Computed values

Crystal; Space group; Theory; Result
Sc6NbO12; R-3; HSE; largest sphere-integrated O moment magnitude 0.11 μ_B
MnIrGe; P-62m; r²SCAN; "modulus of rigidity 72.5 GPa; modulus of elasticity 191 GPa; Poisson ratio 0.32; crystal density 11.8 g/cc; hydrostatic bulk modulus 175 GPa; elastic anisotropy (universal index) 0.06"
SrGa3Al9O19; P63/mmc; HSE; "theoretical lowest direct bandgap 5.32 eV; bandgap calculated with spin–orbit coupling (SOC) 5.32 eV"
Rb2WO4; C2/m; r²SCAN; cohesive energy with SOC 5.28 eV per atom
Tl4Sm3DyS8; R-3m; r²SCAN+rVV10; "nearest-neighbour Dy–S distance 2.76 Å; nearest-neighbour Sm–S distance 2.80 Å; nearest-neighbour Tl–S distance 3.21 Å"
Sc2Ni2Ga; Immm; r²SCAN; "bandwidth of hyperbolic dispersion 0.00 eV; ⟨ε_2^inter⟩ (800–2500 nm) 29"
Cs2TlNi2F7; I4/mmm; r²SCAN+U; "principal component of the electric field gradient at the cesium site 3.96 ×10²¹ V/m²; Cs quadrupolar asymmetry parameter η_Q 0.00; modulus of the cesium nuclear quadrupole coupling e²Qq/h 0.328 MHz; highest Cs NQR frequency 0.070 MHz; principal component of the electric field gradient at the thallium site -0.167 ×10²¹ V/m²; Tl quadrupolar asymmetry parameter η_Q 0.00"
C10H17N3O5S; P21; r²SCAN+rVV10; "principal component of the electric field gradient at the sulfur site 22.4 ×10²¹ V/m²; S quadrupolar asymmetry parameter η_Q 0.46; modulus of the sulfur nuclear quadrupole coupling e²Qq/h 37.5 MHz; highest S NQR frequency 19.4 MHz"
NaAlGeSe3; P21/m; r²SCAN+rVV10 shifted to the HSE06 gap; "long-wavelength refractive index 2.80; electronic dielectric constant 7.83; optical constant n at 589 nm 3.18; zero-frequency electronic birefringence Δn(0) 0.468; Δn(589 nm) 1.009; direct absorption onset at α = 1 μm⁻¹ 1.82 eV"
delafossite CuCrO2; -; r²SCAN+U; "Pugh's ratio B/G 2.84; longitudinal elastic wave velocity (v_l) 6.74 km s⁻¹; v_t 3.30 km s⁻¹; mean sound velocity v_m 3.71 km s⁻¹; Debye temperature θ_D 498 K; glass limit of κ_lat 1.5 W/m-K"
Y2AgAu3; P4mm; r²SCAN; "principal component of the electric field gradient at the silver site -1.83 ×10²¹ V/m²; Ag quadrupolar asymmetry parameter η_Q 0.00"
CaCuV2O7; P2/c; r²SCAN; "m_e* (DOS) 6.8 mₑ; conduction band effective density of states N_c at 300 K 4.5e+20 per cm³; energy offset of the next same-spin conduction band 0.05 eV; hole effective mass m_h* 43 mₑ; m_dh* 16 mₑ; effective density of states at the valence band edge at 300 K 1.6e+21 per cm³"